Simulation summary

1. Ti₆FeRu (I4/mmm, tetragonal): r2SCAN meta-GGA (remark: metallic, and in good metals electrons carry most of the heat) Pugh's ductility index (B/G) 2.07, longitudinal wave velocity 6.18 km s⁻¹, sound velocity vT (shear mode) 3.35 km s⁻¹, mean sound velocity vm 3.74 km s⁻¹, Debye characteristic temperature 447 K, κL,min 1.2 W m-1 K-1